With DFT (PBEsol), we obtain for ZnPdP [F-43m] a lowest optical phonon at the zone centre (negative if imaginary) of 122.7 cm⁻¹. Calculations on LiNa2BiBr6 [#146] with hybrid DFT (HSE06) yield a calculated smallest direct gap of 4.375 eV. With hybrid DFT (HSE06), we obtain for Ga2Se2Te [#166] (+1% biaxial strain in the (0001) plane) a density of states within about 0.2 eV of the Fermi level of 0.210 states/eV per atom. With EAM (force field), we obtain for Ta2WMo [#225] a lowest optical phonon at the zone centre (negative if imaginary) of 133.1 cm⁻¹. Calculations on Nb3CrC4 [#221] with SevenNet-0 (machine-learned potential) (remark: without LO-TO splitting) yield a highest zone-center phonon frequency of 495 cm-1. With r2SCAN+D3(BJ), we obtain for HfNb2S6 [#162] a density of 5.098 g/cm³, a mean distance to the nearest neighbour of 2.487 Å, a lattice constant a of 5.970 Å, a lattice constant c of 5.874 Å and a mean distance from the S site to its 3 nearest neighbours of 2.495 Å. Calculations on Nb4Cr [#166] with vdW-DF3-opt1 yield a volume of 16.4 Å³/atom. With HSE06+D3(BJ), we obtain for HfZrTiSe6 [#149] a volume of 22.6 Å³/atom.